DFT results

Compound & Symmetry & Case & Theory & Substitutional energy [eV] \\
\hline
ordered W$_{0.5}$Mo$_{0.5}$Ni & P4/mmm & iron incorporated on the tungsten sublattice, on 1 of 8 sublattice sites & PET-OMat-S (machine-learned potential) & 0.09 \\